DFT results

Task: estimate the LDA result for CaCu in Pm-3m.
Answer: electronic density of states near the Fermi level (within about 0.2 eV) 0.686 states/eV per atom and mean magnitude of the group velocity on the Fermi surface 6.377 10⁵ m/s

Q: What does r2SCAN+SOC give for 1T-palladium ditelluride (-3% biaxial strain in the (10-10) plane) (remark: doubtful)?
A: The strain-induced change in total energy is 11.98 meV/atom.